{"formula": "orthorhombic Nb3MoCN2", "sg": "No. 44", "xc": "PBEsol+DMFT", "maximum long-time d-shell magnetic moment in the paramagnetic phase [μB]": 0.088, "instantaneous d-shell moment (maximum over sites) [μB]": 1.733, "quasiparticle mass renormalisation": 1.101}
{"formula": "orthorhombic CoCuAu8", "sg": "No. 65", "xc": "PBEsol+DMFT", "remark": "not the ground state", "maximum long-time d-shell magnetic moment in the paramagnetic phase [μB]": 1.850, "instantaneous d-shell moment (maximum over sites) [μB]": 1.955}
{"formula": "orthorhombic FeRhCo4", "sg": "No. 38", "xc": "PBEsol+DMFT", "maximum long-time d-shell magnetic moment in the paramagnetic phase [μB]": 1.732, "instantaneous d-shell moment (maximum over sites) [μB]": 2.378, "quasiparticle mass renormalisation": 2.318}
{"formula": "Co3NiSi4", "sg": "R3", "xc": "PBEsol+DMFT", "maximum long-time d-shell magnetic moment in the paramagnetic phase [μB]": 0.070, "instantaneous d-shell moment (maximum over sites) [μB]": 1.315, "quasiparticle mass renormalisation": 1.210}
{"formula": "hexagonal ReMo3Se8", "sg": "No. 187", "xc": "PBEsol+DMFT", "maximum long-time d-shell magnetic moment in the paramagnetic phase [μB]": 0.034, "instantaneous d-shell moment (maximum over sites) [μB]": 1.757, "quasiparticle mass renormalisation": 1.007}
{"formula": "cubic CoSbS", "sg": "No. 198", "xc": "PBEsol+DMFT", "maximum long-time d-shell magnetic moment in the paramagnetic phase [μB]": 0.049, "instantaneous d-shell moment (maximum over sites) [μB]": 1.337}
{"formula": "tetragonal NbWRu6Si4", "sg": "No. 139", "xc": "PBEsol+DMFT", "maximum long-time d-shell magnetic moment in the paramagnetic phase [μB]": 0.071, "instantaneous d-shell moment (maximum over sites) [μB]": 1.700, "quasiparticle mass renormalisation": 1.081}
{"formula": "orthorhombic W3Pt6Co2Cu", "sg": "No. 65", "xc": "PBEsol+DMFT", "maximum long-time d-shell magnetic moment in the paramagnetic phase [μB]": 1.795, "instantaneous d-shell moment (maximum over sites) [μB]": 1.947}
{"formula": "MoPt2-type VPt2", "sg": "Immm", "xc": "PBEsol+DMFT", "maximum long-time d-shell magnetic moment in the paramagnetic phase [μB]": 0.300, "instantaneous d-shell moment (maximum over sites) [μB]": 1.910, "quasiparticle mass renormalisation": 1.269}
{"formula": "orthorhombic Ta2FeCoPt4", "sg": "No. 65", "xc": "PBEsol+DMFT", "maximum long-time d-shell magnetic moment in the paramagnetic phase [μB]": 2.146, "instantaneous d-shell moment (maximum over sites) [μB]": 2.488}
{"formula": "tetragonal FeMn2Pt", "sg": "No. 123", "xc": "PBEsol+DMFT", "maximum long-time d-shell magnetic moment in the paramagnetic phase [μB]": 1.952, "instantaneous d-shell moment (maximum over sites) [μB]": 2.738, "quasiparticle mass renormalisation": 3.894}
{"formula": "tetragonal Pd8Al", "sg": "No. 139", "xc": "PBEsol+DMFT", "maximum long-time d-shell magnetic moment in the paramagnetic phase [μB]": 0.076, "instantaneous d-shell moment (maximum over sites) [μB]": 0.701, "quasiparticle mass renormalisation": 1.150}